Computed values

SnCo2Ni5 (space group I4/mmm, #139) was studied in HSE06, where its calculated energy gap equals 0.00 eV.
PtHfS3Te (space group P3m1, #156) (+4.5% axial strain along [0001] at fixed cross-section) was studied in HSE12s, where its calculated energy gap equals 0.91 eV.
Within LDA, Ge4Sb2Se7 (space group R-3m, #166) is found to have a calculated energy gap of 0.26 eV.
Within SG4, Ag4CuPd5 (space group P4/mmm, #123) (with the lattice vectors of Pd5CuIn4) is found to have a calculated energy gap of 0.00 eV.
SnCuAgTe3 (space group P21/m, #11) (uniaxial strain ∥ [100]: -0.8%) was studied in HSE06, where its calculated energy gap equals 0.00 eV.
SnAlTi6C2 (space group Fm-3m, #225) was studied in WC, where its calculated energy gap equals 0.00 eV.
Ti3ZnLi2O8 (space group P213, #198) was studied in PBEsol, where its calculated energy gap equals 3.24 eV.
Within PBEsol, Mn2SrN3 (space group Cmcm, #63) (biaxially strained by -1.5% in the (010) plane) is found to have a calculated energy gap of 0.00 eV.